With HSE06, we obtain for the Cl–Be complex (Cl_O–Be_Ga) in β-Ga2O3 (space group C2/m, #12) (charge +1, spin 1/2, on the Ga site with 4 O at a mean 1.84 Å and the O site with 3 Ga at a mean 1.91 Å, about C1 symmetry, nucleus: Ga with 4 O at 1.82 to 1.88 Å, 3.27 Å from the atom with the most spin) (remark: the isotropic part lacks core polarization) a gallium-69 hyperfine parameter along the principal axis of weakest coupling of -34.1 MHz, a middle principal value of A(⁶⁹Ga) by magnitude of -35.3 MHz and a largest-magnitude principal value of the ⁶⁹Ga hyperfine tensor of -36.1 MHz.